First-principles data

formula; space group; system; method; cubic forces at classical thermal displacements percent of harmonic; four phonon percent of heat carrying phonons scattering; tunnelling percent of conductivity
Ba2CaB2O6; R-3m; 300 K; r2SCAN meta-GGA; 14; 21; 35